{"compound": "amorphous SiO₂ capped with amorphous Hf₀.₅Zr₀.₅O₂", "system": "O vacancy (charge 0; 2.7 Å into the amorphous Hf0.5Zr0.5O2 from the interface; nearest its centre are Zr at 1.9 Å, O at 2.0 Å and Hf at 2.0 Å) in a stack", "method": "PBEsol on HSE06 geometries", "remark": "atoms' shifts narrowly missed their lab check; one small model of the interface", "defect-induced initial-state Zr 3d core-level shift for one atom 1.9 Å from the defect center [eV]": -0.31, "defect-induced initial-state O 1s core-level shift for one atom 2.0 Å from the defect center [eV]": 0.33, "defect-induced initial-state Hf 4f core-level shift for one atom 2.0 Å from the defect center [eV]": -0.19, "defect-induced initial-state Hf 4f core-level shift for one atom 2.1 Å from the defect center [eV]": -0.11, "defect-induced initial-state O 1s core-level shift for one atom 2.4 Å from the defect center [eV]": 0.13, "defect-induced initial-state O 1s core-level shift for one atom 2.5 Å from the defect center [eV]": 0.15}
{"compound": "W(001)/o-Hf₀.₅Zr₀.₅O₂/W(001) capacitor with an excess of 6.0 O/nm²", "system": "F on O's site (2.4 Å into the orthorhombic Hf0.5Zr0.5O2 from the electrode's outer plane that the polarization points towards; nearest its centre are F at 0.0 Å, Zr at 2.1 Å and Zr at 2.1 Å) in a stack", "method": "PBEsol on r²SCAN geometries", "remark": "atoms' shifts narrowly missed their lab check; one small model of the interface; the stack has a lower, rebuilt form", "initial-state ΔBE(Zr 3d) due to the defect (single atom, lower ΔBE of 2 site types 2.1 Å from defect center) [eV]": 0.11, "initial-state Zr 3d core-level shift (CLS) in binding energy due to the defect for a single atom at 2.1 Å from its centre (higher in value of 2 inequivalent sites there) [eV]": 0.24, "defect-induced initial-state O 1s core-level shift for one atom 2.4 Å from the defect center [eV]": 0.25, "defect-induced initial-state O 1s core-level shift for one atom 2.6 Å from the defect center [eV]": 0.00, "defect-induced initial-state O 1s binding-energy shift for one atom 2.7 Å from the defect center (3rd highest value among 3 site types at that distance) [eV]": -0.08, "defect-induced O 1s XPS binding energy shift in the initial-state approximation for an atom located 2.7 Å from the center of the defect, ranked 2nd of the 3 types there in descending order of value [eV]": 0.05}